Simulation summary

crystal  space group  system  theory  remark  result
rhombohedral TaAl  R3̄m, #166  -  r2SCAN meta-GGA  -  density of states within about 0.2 eV of the Fermi level 0.578 states/eV per atom
monoclinic Ru₂GeSi  P2₁, #4  -  MACE-MPA-0 (machine-learned potential)  -  volume 13.9 Å³ per atom
TiMo2SnS8  C2/m  +1.6% biaxial strain in the (001) plane  r2SCAN meta-GGA  -  lattice constant a 11.98 Å; lattice constant b 6.752 Å; lattice constant c 7.394 Å; density 4.039 g/cm³; mean distance to the nearest neighbour 2.438 Å; shortest distance from S to its first shell of neighbours 2.412 Å
rhombohedral Ni₃TeO₆  R3, #146  (0001)-plane biaxial strain: -3%  r2SCAN meta-GGA  -  mean electron effective mass 0.41 electron masses
hexagonal VSSe  P6₃mc, #186  constrained to the MoSSe lattice  PBE+D3(BJ)  -  mean distance to the nearest neighbour 2.388 Å; mean distance from the V site to its 6 nearest neighbours 2.414 Å
monoclinic HfSSe  P2/m, #10  -0.5% [001] uniaxial strain  PET-OMat-S+D3(BJ) (machine-learned potential)  -  energy relative to the unstrained cell 0.226 meV/atom; uniaxial stress, positive in tension -0.616 GPa
Al4AsPS3  P-6m2  -  DFT (PBE)  -  density of states within about 0.2 eV of the Fermi level 0.163 states/eV per atom
CdZn3O4  Pm  -  DFT (PBEsol)  -  volume 12.8 Å³ per atom
cubic Y₄As₂Te₃  P4̄3m, #215  -  DFT (PBE)  -  formation energy -0.85 eV per atom
Zr₂TaTiSe₈  -  2D sheet  DFT-LDA  doubtful  work function 5.32 eV
orthorhombic H  Cmmm, #65  applied [010]–[100] shear of +2.25%  rev-vdW-DF2  -  mean electron effective mass 0.84 electron masses
trigonal LiCu₃Sn₂  P3̄m1, #164  -  DFT (PBE)  -  volume 18.6 Å³ per atom